formula; case; functional; remark; result
hydrogenated a-SiCN containing 39 atom % H (Si36N22C28H54 supercell); one NO molecule, min.-energy site, 1 cell, d(center–nearest atom) = 2.24 Å in pristine glass, min. contact d(N···H) = 2.24 Å; PBE0-D3(BJ) on r²SCAN+rVV10 geometries; "not checked against measurements; the glass is a bond-switching model; the search can miss sites where the gas takes an electron or reacts"; solution energy E_sol (gas-phase reference, negative = bound) -0.19 eV
Sc atom inserted into amorphous Al2O3; charge state q = +2, electron chemical potential at midgap, average over the cells' most stable sites; DFT-r2SCAN; "not checked against measurements; a learned potential made the glass; an electronic state is unsure; charge or spin leaves the guest in some cells"; "solution energy referenced to bulk Sc -2.26 eV; incorporation energy relative to an isolated Sc atom -6.27 eV"